Calculated properties

HSE gives Cr on Si's site in diamond cubic Si (Fd-3m) (in its lowest form at each charge) a change in charged-state formation energy at E_F = VBM, q = -1, hydrostatic ΔV/V = -1.5% of 39 meV, a change in charged-state formation energy at E_F = VBM, q = -1, hydrostatic ΔV/V = +1.5% of -43 meV, a strain-induced change in formation energy of the defect in charge state -1 with the Fermi level at the valence band maximum, most favourable orientation, (001) biaxial strain of -2% of -182 meV, a strain-induced change in formation energy of the defect in charge state -1 with the Fermi level at the valence band maximum, most favourable orientation, (001) biaxial strain of +2% of -346 meV, a formation enthalpy change of the defect in charge state -1 with uniaxial loading along [110] to -1% strain, preferred orientation, Fermi energy at the valence-band edge of -93 meV and a formation enthalpy change of the defect in charge state -1 with uniaxial loading along [110] to +1% strain, preferred orientation, Fermi energy at the valence-band edge of -128 meV.
r2SCAN on HSE06 geometries predicts that germanium substituting for aluminum in sapphire (Al2O3) (charge -2, spin 1/2, about C3 symmetry, nucleus: Al with 6 O at 1.86 to 1.97 Å, 3.21 Å from the atom with the most spin) (remark: this charge is never the stable one) has a ²⁷Al C_Q of 2.45 MHz and a Voronoi spin population of the atom of 0.000 electrons.
transition-state theory on optB88-vdW//r2SCAN+rVV10 gives H2O adsorbed on a full inhibitor layer of bis(dimethylamino)dimethylsilane (bound by SiMe2(NMe2)2 + H* → SiC4H12N* + C2H7N; 2.1 per nm²) on a-SiO2 with a surface OH coverage of 4.1 per nm² (supercell area 1.45 nm², p_gas = 10 Pa) (remark: r2SCAN+rVV10 missed its lab check on layers' densities and losses; one patch of a glass that a learned potential made; the slab has a lower form) a log10 of the equilibrium site occupancy (fraction of sites) by the intact molecule at 250 °C, neglecting reactions of -6.6.
GGA-PBEsol predicts that the band of the symmetric Mo-O stretch of O bonded to In and Mo (mixed with the skeletal bend at In bonded to six O; one mode per cell) at the reacting site after the step O-H* + MoO2Cl2 → O-MoO2Cl* + HCl on hydroxylated bixbyite-phase In2O3(111) with 3.4 × 10¹⁴ bridging OH per cm² (slab model with a cell area of 1.8 nm²) (remark: such values missed their lab check in r2SCAN+rVV10; noisy force constants; the product may have lower forms) has a harmonic vibrational wavenumber ν̃ of 948 cm⁻¹.
PBE0-D3(BJ)/SMD//B3LYP-D4 predicts that the aqueous cleavage of the Ge-Si bond of Ge(SiH3)F2-SiH3 (a cluster model of SiGe) by OH⁻ (3 further explicit waters, etchant at 1 mol/L, associative path) (remark: this method missed its lab check; ωB97M-V's barriers for Ge and SiGe are far above those from measured etch rates) has a Gibbs free energy barrier at 25 °C (largest rise from the reactants or any preceding minimum) of 108.6 kJ/mol and a log10 of the pseudo-first-order Eyring rate constant per bond in s⁻¹ at 25 °C and 1 mol/L etchant of -6.2.
r2SCAN+rVV10 predicts that a gain peak (mostly the antisymmetric deformation of CH3 bonded to N) in the infrared difference spectrum (after less before, reacting groups only, field normal to the surface, 20 cm-1 line width) of the step N-H* + HfCp(NMe2)3 → N-Hf(C5H5)(NMe2)2* + HNMe2 on β-phase Si3N4 (0001) surface with areal densities of 6.0 NH2/nm² and 6.0 NH/nm² (slab model with a cell area of 1.5 nm²) (remark: not checked against measurements; the product may have lower forms) has an increase in infrared intensity per cell (equivalent single line of the same height) of 14 km/mol.
PBE0-D3(BJ)//ωB97X-D3(BJ) gives the gas-phase dissociative electron attachment e⁻ + Ir(NH2) → Ir + NH2⁻ (remark: not checked against measurements) a 0 K thermochemical threshold energy of 2.50 eV.
HSE06 on r2SCAN geometries gives an O atom (bonded to 1 Ga and 2 Zn at 1.83 to 1.99 Å) in amorphous In-Ga-Zn oxide (In:Ga:Zn = 1:1:4) (defect-free, quenched sample 4) (remark: such values missed their lab check; a learned potential made the glass) a ¹⁷O C_Q of 5.72 MHz.
optB88-vdW//rev-vdW-DF2 gives the reaction Ni(Cp)* + H* → Ni* + CpH* on Si-terminated NiSi2(111) (remark: the same calculation in rev-vdW-DF2 missed its lab check; the saddle is only one stage's, and another may be higher; DFT didn't follow the whole path) a reaction barrier referenced to the separately adsorbed reactants of 1.32 eV.
rev-vdW-DF2 gives the reaction Co(tmeda)Cl* → CoCl* + tmeda* on Co/Si-terminated CoSi(100) (tmeda: tetramethylethylenediamine) (remark: this method puts whole depositions too far uphill) a reaction energy for separately adsorbed reactants and products of 0.06 eV.
r2SCAN+rVV10 predicts that tetragonal (P42/nmc) Hf0.5Zr0.5O2 (clamped to the polar phase's (001) plane at -2% biaxial strain, in its own lowest orientation, one quasi-random Hf16Zr16O64 cell) has a mean Hf charge state from Bader partitioning, positive for electron loss of 2.74 e, a mean Zr charge state from Bader partitioning, positive for electron loss of 2.70 e and a mean O charge state from Bader partitioning, positive for electron loss of -1.36 e.
CCSD(T)//ωB97X-D3(BJ) predicts that the gas-phase dissociative ionization e⁻ + TMDSO → CH3SiHOSiH(CH3)2⁺ (rearranged) + CH3 + 2 e⁻ (parent molecule: 1,1,3,3-tetramethyldisiloxane) (remark: not checked against measurements) has a 0 K thermochemical threshold energy of 10.18 eV.